Calculated properties

formula, space group, method, ΔEf [eV atom⁻¹]
Zr2N, P-31m, r²SCAN+D3(BJ), -1.38